compound	case	method	remark	harmonic wavenumber [cm-1]
(101)-oriented alpha-cristobalite SiO2 with 4.9 Q3 Si-OH surface sites per nm²	band of the Hf-O stretch of OH bonded to Hf (mixed with the bend of OH bonded to Hf; one mode per cell) at the reacting site after the step Hf-O-H* + SiMe3(NMe2) → Hf-O-SiMe3* + HNMe2 (earlier: HfCl4 binds at O-H and loses Cl as HCl, then H2O replaces the grafted group's Cl with OH, releasing HCl (three times)), in-plane cell area of 1.6 nm²	PBEsol	such values missed their lab check in r2SCAN+rVV10; another conformer than in r2SCAN+rVV10; the product may have lower forms	619